Calculated properties

We ran r²SCAN+rVV10 on Ag4BaTeSe2 (Cmcm) and found that its V/N is 25 A^3/atom. We ran r2SCAN meta-GGA on ScGd3O6 (R-3) and found that its enthalpy of formation is -3.8 eV/atom. We ran HSE06 hybrid DFT on Pt2TlS3 (R-3m) and found that its computed E_gap is 1.5 eV. When MgCeF6 (R-3) is calculated with r²SCAN+rVV10, the net magnetization is 0.0 μ_B/atom. We ran r2SCAN meta-GGA on Ta2BiLuO8 (P2) and found that its B0 is 106 GPa, its shear modulus μ is 52 GPa and its elastic modulus is 135 GPa. When ScThSb (P4/nmm) is calculated with r²SCAN+rVV10, the bulk modulus K is 87 GPa. We ran HSE06 hybrid DFT on InKSiS4 (I-4) and found that its computed minimum direct band gap is 4.24 eV. We ran r2SCAN meta-GGA on Sr2CN2Br2 (C2/m) and found that its net magnetization is 0.0 μ_B/atom. We ran DFT (PBE) on Li2CeSi2 (I4/mmm) and found that its enthalpy of formation is -0.5 eV/atom. We ran r²SCAN+rVV10 on EuOCl (R-3m) and found that its mass density is 5.59 g cm⁻³, its energy relative to competing phases is 51 meV per atom and its crystal binding energy relative to isolated atoms is 5.13 eV/atom. When EuOCl (P4/nmm) is measured, the density is 6.42 g/cm³. When MnB2O4 (C2/c) is calculated with PBEsol+U+V (U and V by linear response), the largest atomic magnetic moment from PBEsol+U+V is 4.24 μB. When PbSi2O5 (Pmn21) is calculated with DFT (PBE), the mass density is 4.46 g cm⁻³, the energy relative to competing phases is 55 meV per atom and the crystal binding energy relative to isolated atoms is 5.80 eV/atom.